initially bare MgO(100) surface with O replaced by 2 F (0.7 per nm²), recoil ejection of MgF2 from the surface, kick along the outward normal to the group MgF2 as a whole with ligands that it shared with its neighbours, which has 4 Mg-O and 5 F-Mg bonds to the surface and whose Mg lies 1.41 Å below the highest atom, 1.41 nm² cell at 0 K / r2SCAN molecular dynamics (remark: not checked against measurements) / outward kinetic energy left to the MgF2 once it has escaped (estimated after a recoil of 11.7 eV): 0.41 eV / outward kinetic energy left to the MgF2 once it has escaped (estimated after a recoil of 12.54 eV): 1.01 eV / outward kinetic energy left to the MgF2 once it has escaped (estimated after a recoil of 19.77 eV): 7.53 eV